The reaction OH* + tBuOH → OtBu* + H2O (surface group's replacement) on hydroxylated α-cristobalite SiO2(101) (single silanols, 4.9 OH/nm²) (in-plane supercell area of 1.63 nm²) was studied in HSE06-D3(BJ)//r2SCAN+rVV10, where its lowest unoccupied level of the slab (after the step, with any gaseous product gone, relative to vacuum) equals -1.14 eV. Within HSE06-D3(BJ)//r2SCAN+rVV10, the etch step (*Ge)2(*SiH)Ge• + COF2(g) → (*Ge)2(*SiH)GeF + COF(g) (the dangling bond taking F from COF2) on H-covered Si0.5Ge0.5(100) surface (2×1, 1 H on each dimer atom) (simulation cell of 1.22 nm²) (remark: its k-points omit Γ, so the gap may be too wide; one random arrangement of the alloy) is found to have a lowest unoccupied level of the slab (after the step, with any gaseous product gone, relative to vacuum) of -3.56 eV. Within r2SCAN+rVV10, the reaction CH3* + H* → CH4(g) (recombinative desorption) at two bonded surface atoms (Al-CH3 and As-H) on AlAs(110), otherwise clean (in-plane supercell area of 1.36 nm²) (remark: its k-points omit Γ, so the gap may be too wide) is found to have a lowest unoccupied level of the slab (after the step, with any gaseous product gone, relative to vacuum) of -3.96 eV. The reaction N-AlEt2* + N2H4 → N-AlEt(NHNH2)* + C2H6 (co-reactant's ligand exchange; following N-H* + AlEt3 → N-AlEt2* + C2H6; the grafted Al is bonded to one N and two NH2 of the surface) on β-phase Si3N4(0001) at coverages of 6.0 NH2 nm⁻² and 6.0 NH nm⁻² (in-plane supercell area of 1.50 nm²) was studied in HSE06-D3(BJ)//r2SCAN+rVV10, where its lowest unoccupied level of the slab (after the step, with any gaseous product gone, relative to vacuum) equals -1.01 eV. The reaction O-H* + TiF4 → O-TiF3* + HF (first ligand exchange) on hydroxylated α-Al2O3(0001), with 15.3 bridging OH per nm² (1.37 nm² cell) was studied in HSE06-D3(BJ)//r2SCAN+rVV10, where its lowest unoccupied level of the slab (after the step, with any gaseous product gone, relative to vacuum) equals -2.23 eV.